Calculated properties

formula & symmetry & method & result \\
\hline
Cu3Ga & I4/mmm, No. 139 & HSE12 & calculated energy gap 0.0 eV \\
HfZrCu & P4/mmm, No. 123 & BEEF-vdW & mean atomic volume 19 Å³ per atom \\